Computed values

crystal	space group	case	theory	remark	result
ZrPdSi	Pnma, No. 62	r2SCAN-optimized geometry with lattice parameters b < a < c	PBEsol + Boltzmann transport with a constant mean free path	the same calculation in r2SCAN missed its lab check	apparent carrier density 1/(e·abs(⟨R_H⟩)) at 295 K 0.347 ×10²² cm⁻³; carrier Hall mobility normalised to a mean free path of 1 nm at 295 K 1.33 cm²/(V s)
gaseous HfCl3(NC4H8)	-	name: trichloro(pyrrolidino)hafnium	binary-encounter-Bethe (BEB) theory on Hartree-Fock orbitals with an ωB97M-V threshold	not checked against measurements; Hartree-Fock's electronic state may differ from DFT's	peak total electron-impact ionisation cross-section 23.9 Å²; electron energy at the peak of the ionisation cross section 75 eV
step in which adsorbed H2O and adsorbed Cl react to give adsorbed HCl and adsorbed OH on Co/Si-terminated CoSi(100)	-	-	harmonic transition-state theory on optB88-vdW//rev-vdW-DF2	the same calculation in rev-vdW-DF2 missed its lab check on barriers; only an estimate, as no saddle converged	log10 of the forward rate constant in s⁻¹ at 200 °C, per site at unit coverages 7.8; log10 of the forward rate constant in s⁻¹ at 300 °C, per site at unit coverages 8.5; log10 of the forward rate constant in s⁻¹ at 400 °C, per site at unit coverages 9.0; log10 of the backward rate constant in site⁻¹ s⁻¹ at 300 °C and unit coverages 12.0
gaseous CHF=CH	-	name: 2-fluorovinyl radical	CCSD(T)//ωB97X-D3(BJ)	not checked against measurements	VIE 10.81 eV; adiabatic ionization energy (AIE) including structural rearrangement of the cation 8.70 eV; vertical electron affinity EA_v 0.94 eV; anion vertical detachment energy 2.15 eV
cleavage of bromine from surface-bound AlBrI3, with AlI3 and Br both staying adsorbed, on Al3Ta(110) terminated by aluminum	-	-	rev-vdW-DF2	this method missed its lab check; a bond is so stretched that an adsorbate may be little more than its pieces	activation barrier relative to the adsorbed reactant 0.06 eV
a-InGaZnO4 (cooling rate 270 K/ps)	-	O atom (bonded to 2 Ga and 1 Zn; 2.85 Å from the defect) at interstitial H (charge +1; as a hydroxyl; nearest metals Ga at 2.4 Å, Zn at 2.6 Å, Ga at 2.6 Å, In at 2.7 Å and In at 2.7 Å)	LAK on r²SCAN geometries	such values missed their lab check; a learned potential made the glass	nuclear quadrupole coupling constant C_Q of ¹⁷O 4.28 MHz
gas-phase reaction Zr(NMe2)3(NEtMe) → Zr(NMe2)2(NEtMe) + NMe2	-	-	ωB97M(2)//PBE0-D3(BJ)	not checked against measurements	bond dissociation enthalpy at 298 K 375.6 kJ/mol
diffusion of F toward the bulk at the Al/Sc-terminated Al3Sc(111) surface	-	F at 1.1 at./nm², from its strongest binding site on the surface to its strongest within 2.15 Å below it	rev-vdW-DF2	not checked against measurements	zero-point-exclusive overall barrier height 1.93 eV; ZPE(TS) − ZPE(IS) -0.01 eV; prefactor of the rate constant at 300 °C 3.9e+12 s⁻¹
bare Cu(111)	-	bis(cyclopentadienyl)ruthenium adsorbed on a full inhibitor layer of butanethiol (bound by BuSH → C4H9S* + ½ H2; 6.1 per nm²), less one molecule per cell,, 1.48 nm² cell	transition-state theory on optB88-vdW//r²SCAN+rVV10	not checked against measurements; with estimated vibrations	Arrhenius activation energy E_a,des for desorption of the intact molecule, T = 250 °C 0.36 eV; lg(k_des/s⁻¹), molecular desorption, T = 150 °C 12.0; lg(k_des/s⁻¹), molecular desorption, T = 250 °C 12.8
rhodium	Fm-3m, No. 225	Al solute substituting for Rh at the edge dislocation with Burgers vector 1/2⟨110⟩, slip vector 1/2⟨110⟩ on (111), line sense along ⟨112⟩, one defect per 9.3 Å of dislocation length	r²SCAN on PBEsol geometries	this method missed its lab check in other metals	defect–dislocation interaction energy, with attraction counted as positive 0.27 eV
elementary step BHCl* + * → BCl* + H* on Ni(111)	-	-	optB88-vdW//rev-vdW-DF2	the same calculation in rev-vdW-DF2 missed its lab check	activation barrier relative to the adsorbed reactant 0.07 eV
I-loss channel forming IrOI⁻ in DEA to gaseous IrOI2	-	-	B2GP-PLYP-D3(BJ)//ωB97X-D3(BJ)	not checked against measurements; includes a large, rough spin-orbit shift; a ground state's spin is unsure; spin-contaminated	thermodynamic threshold (T = 0 K) -0.10 eV